Computed values

Sc on C's site in C (space group Fd-3m) (net spin 0 μB at charge +1 and 1 μB at charge 0) was studied in HISS (remark: the spin is unsure; may be a broken-symmetry spin state; such values missed their lab check), where its E<sub>em</sub>^vert (e⁻ capture, initial q = +1) equals 4.67 eV, its vertical electron photoionization energy of the defect in charge state 0 equals 5.19 eV, its classical (Franck-Condon) emission energy for radiative hole capture at charge 0 equals 0.83 eV and its vertical optical ionization energy, hole to the valence band, initial charge state +1 equals 1.35 eV.

A pair made of an O vacancy defect and an Y dopant on a Hf site in monoclinic hafnium(IV) oxide (space group P2<sub>1</sub>/c) (on the O site with 3 Hf neighbours at a mean 2.08 Å, net spin 0 μB at charge +1 and 1 μB at charge 0, in a metastable form at charge 0) was studied in HSE (remark: such energies were too low in their lab check), where its E<sub>em</sub>^vert (e⁻ capture, initial q = +1) equals 0.48 eV and its vertical electron photoionization energy of the defect in charge state 0 equals 3.09 eV.

A N dopant on an O site in bixbyite diindium trioxide (net spin 1 μB at charge 0 and 0 μB at charge -1) was studied in HSE (remark: the host also self-traps holes; such energies were too low in their lab check), where its classical (Franck-Condon) emission energy for radiative hole capture at charge -1 equals 1.00 eV.

A C dopant on a N site in h-boron nitride (net spin 0 μB at charge +1 and 1 μB at charge 0) was studied in DD-r²SCAN (remark: such values missed their lab check), where its E<sub>em</sub>^vert (e⁻ capture, initial q = +1) equals 6.05 eV, its vertical electron photoionization energy of the defect in charge state 0 equals 6.59 eV, its classical (Franck-Condon) emission energy for radiative hole capture at charge 0 equals 0.15 eV and its vertical optical ionization energy, hole to the valence band, initial charge state +1 equals 0.68 eV.

A pair made of a Mg dopant on a Si site and a Be dopant on a Si site in 4H-carborundum (on the quasi-cubic site of Si and the quasi-cubic site of Si, net spin 0 μB at charge -2 and 1 μB at charge -3, in a metastable form at charge -3) was studied in HSE (remark: the spin is unsure; the pair isn't bound at some charges; such energies were too low in their lab check), where its E<sub>em</sub>^vert (e⁻ capture, initial q = -2) equals 0.96 eV, its vertical electron photoionization energy of the defect in charge state -3 equals 1.98 eV, its classical (Franck-Condon) emission energy for radiative hole capture at charge -3 equals 1.16 eV and its vertical optical ionization energy, hole to the valence band, initial charge state -2 equals 2.18 eV.

A vacancy of S in 2H-WS2 (space group P63/mmc) (net spin 0 μB at charge 0 and 1 μB at charge -1) was studied in DD-r²SCAN (remark: such values missed their lab check), where its E<sub>em</sub>^vert (e⁻ capture, initial q = 0) equals 0.35 eV, its vertical electron photoionization energy of the defect in charge state -1 equals 0.55 eV, its classical (Franck-Condon) emission energy for radiative hole capture at charge -1 equals 0.96 eV and its vertical optical ionization energy, hole to the valence band, initial charge state 0 equals 1.16 eV.

Within HSE, Al on Ga's site next to Li on Zn's site in InGaZnO4 (space group P2/m) (with its cations ordered, net spin 1 μB at charge 0 and 0 μB at charge -1) (remark: the pair isn't bound at some charges; such energies were too low in their lab check) is found to have an E<sub>em</sub>^vert (e⁻ capture, initial q = 0) of 1.32 eV and a vertical optical ionization energy, hole to the valence band, initial charge state 0 of 1.70 eV.

Ta in an interstitial position in corundum (aluminum(III) oxide) (net spin 1 μB at charge +4 and 0 μB at charge +3) was studied in HSE (remark: the same atoms are lower as another defect; an unsure charge correction; such energies were too low in their lab check), where its E<sub>em</sub>^vert (e⁻ capture, initial q = +4) equals 2.00 eV, its vertical electron photoionization energy of the defect in charge state +3 equals 5.90 eV, its classical (Franck-Condon) emission energy for radiative hole capture at charge +3 equals 2.21 eV and its vertical optical ionization energy, hole to the valence band, initial charge state +4 equals 6.12 eV.

Within HISS, a pair made of a Hf dopant on a Si site and a Ge dopant on a Si site in β-trisilicon tetranitride (space group P6<sub>3</sub>/m) (net spin 0 μB at charge 0 and 1 μB at charge -1) (remark: one charge is never the lowest (negative U); the pair isn't bound at some charges; such values missed their lab check) is found to have an E<sub>em</sub>^vert (e⁻ capture, initial q = 0) of 0.43 eV, a vertical electron photoionization energy of the defect in charge state -1 of 2.49 eV, a classical (Franck-Condon) emission energy for radiative hole capture at charge -1 of 4.13 eV and a vertical optical ionization energy, hole to the valence band, initial charge state 0 of 6.20 eV.

A pair made of an Al vacancy defect and a Mg dopant on an Al site in wurtzite aluminium nitride (net spin 3 μB at charge -1 and 2 μB at charge -2) was studied in r²SCAN (remark: the spin is unsure; the pair isn't bound at some charges; such energies were too low in their lab check), where its E<sub>em</sub>^vert (e⁻ capture, initial q = -1) equals 2.58 eV, its vertical electron photoionization energy of the defect in charge state -2 equals 3.61 eV, its classical (Franck-Condon) emission energy for radiative hole capture at charge -2 equals 1.29 eV and its vertical optical ionization energy, hole to the valence band, initial charge state -1 equals 2.33 eV.

Within r²SCAN, a pair made of H in an interstitial position and a Ta dopant on a Hf site in hafnium zirconate (space group Pc) (net spin 0 μB at charge +2 and 1 μB at charge +1) (remark: one charge is never the lowest (negative U); the pair isn't bound at some charges; the host also self-traps holes; such energies were too low in their lab check) is found to have a classical (Franck-Condon) emission energy for radiative hole capture at charge +1 of 2.92 eV.

A pair made of a Cd dopant on a Ga site and a Ca dopant on a Ga site in wurtzite gallium mononitride (net spin 1 μB at charge +1 and 0 μB at charge 0) was studied in HSE (remark: the spin is unsure; may be a broken-symmetry spin state; such energies were too low in their lab check), where its E<sub>em</sub>^vert (e⁻ capture, initial q = +1) equals 2.83 eV and its vertical optical ionization energy, hole to the valence band, initial charge state +1 equals 0.38 eV.

An As dopant on an O site in baddeleyite (zirconium(IV) oxide) (on the O site with 4 Zr neighbours at a mean 2.21 Å, net spin 0 μB at charge +3 and 1 μB at charge +2, in a metastable form at charge +2) was studied in HISS (remark: it has rearranged away from the named sites; one charge is never the lowest (negative U); the host also self-traps holes; such values missed their lab check), where its classical (Franck-Condon) emission energy for radiative hole capture at charge +2 equals 4.09 eV.

A Ni dopant on an Y site in bixbyite yttrium sesquioxide (on the Y site with 6 O neighbours at a mean 2.28 Å, net spin 1 μB at charge -2 and 0 μB at charge -3, in a metastable form at charge -3) was studied in HISS (remark: it has rearranged away from the named sites; a lower electronic state was found; one charge would lose its carrier to a band; the host also self-traps holes; such values missed their lab check), where its classical (Franck-Condon) emission energy for radiative hole capture at charge -3 equals 5.12 eV.

A pair made of Mn in an interstitial position and substitutional Au in diamond cubic elemental silicon (net spin 3 μB at charge +1 and 4 μB at charge 0) was studied in HISS (remark: may be a broken-symmetry spin state; such values missed their lab check), where its E<sub>em</sub>^vert (e⁻ capture, initial q = +1) equals 0.71 eV, its vertical electron photoionization energy of the defect in charge state 0 equals 0.93 eV, its classical (Franck-Condon) emission energy for radiative hole capture at charge 0 equals 0.49 eV and its vertical optical ionization energy, hole to the valence band, initial charge state +1 equals 0.71 eV.

Within HISS, Bi on Sn's site in rutile SnO2 (space group P42/mnm) (net spin 1 μB at charge 0 and 0 μB at charge -1) (remark: such values missed their lab check) is found to have an E<sub>em</sub>^vert (e⁻ capture, initial q = 0) of 0.05 eV, a vertical electron photoionization energy of the defect in charge state -1 of 1.92 eV, a classical (Franck-Condon) emission energy for radiative hole capture at charge -1 of 2.13 eV and a vertical optical ionization energy, hole to the valence band, initial charge state 0 of 4.00 eV.

Within HSE, interstitial H next to interstitial O in zinc-blende SiGe (space group F-43m) (an ordered alloy, net spin 0 μB at charge +1 and 1 μB at charge 0, in a metastable form at charge 0) (remark: one charge is never the lowest (negative U); one charge would lose its carrier to a band; depends on the cell's size; such energies were too low in their lab check) is found to have a classical (Franck-Condon) emission energy for radiative hole capture at charge 0 of 1.07 eV.

Within DD-r²SCAN, P on O's site in wurtzite ZnO (space group P63mc) (net spin 1 μB at charge +2 and 0 μB at charge +1) (remark: one charge is never the lowest (negative U); such values missed their lab check) is found to have an E<sub>em</sub>^vert (e⁻ capture, initial q = +2) of 0.81 eV, a vertical electron photoionization energy of the defect in charge state +1 of 2.67 eV, a classical (Franck-Condon) emission energy for radiative hole capture at charge +1 of 0.68 eV and a vertical optical ionization energy, hole to the valence band, initial charge state +2 of 2.54 eV.

A C dopant on an O site in periclase (magnesium monoxide) (net spin 0 μB at charge +6 and 1 μB at charge +5) was studied in HSE (remark: it has rearranged away from the named sites; one charge is never the lowest (negative U); an unsure charge correction; such energies were too low in their lab check), where its E<sub>em</sub>^vert (e⁻ capture, initial q = +6) equals 4.35 eV and its vertical optical ionization energy, hole to the valence band, initial charge state +6 equals 2.19 eV.

A pair made of H in an interstitial position and a C dopant on an O site in β-gallium sesquioxide (on the O site with 3 Ga neighbours at a mean 1.91 Å, net spin 1 μB at charge +2 and 0 μB at charge +1, in a metastable form at charge +1) was studied in HSE (remark: it has rearranged away from the named sites; one charge is never the lowest (negative U); such energies were too low in their lab check), where its E<sub>em</sub>^vert (e⁻ capture, initial q = +2) equals 0.32 eV and its vertical electron photoionization energy of the defect in charge state +1 equals 3.75 eV.

Within HSE, a Co dopant on a Ga site in cubic gallium monophosphide (net spin 2 μB at charge 0 and 3 μB at charge -1) (remark: depends on the cell's size; such energies were too low in their lab check) is found to have an E<sub>em</sub>^vert (e⁻ capture, initial q = 0) of 2.04 eV, a vertical electron photoionization energy of the defect in charge state -1 of 2.15 eV, a classical (Franck-Condon) emission energy for radiative hole capture at charge -1 of 0.11 eV and a vertical optical ionization energy, hole to the valence band, initial charge state 0 of 0.22 eV.

A Ti dopant on an Al site in zinc-blende aluminium arsenide (space group F-43m) (net spin 1 μB at charge 0 and 2 μB at charge -1) was studied in DD-r²SCAN (remark: such values missed their lab check), where its E<sub>em</sub>^vert (e⁻ capture, initial q = 0) equals 0.46 eV, its vertical electron photoionization energy of the defect in charge state -1 equals 0.73 eV, its classical (Franck-Condon) emission energy for radiative hole capture at charge -1 equals 1.61 eV and its vertical optical ionization energy, hole to the valence band, initial charge state 0 equals 1.89 eV.

Within HISS, a P dopant on a Se site in 2H-tungsten(IV) selenide (net spin 1 μB at charge 0 and 0 μB at charge -1) (remark: such values missed their lab check) is found to have an E<sub>em</sub>^vert (e⁻ capture, initial q = 0) of 1.39 eV and a vertical optical ionization energy, hole to the valence band, initial charge state 0 of 0.14 eV.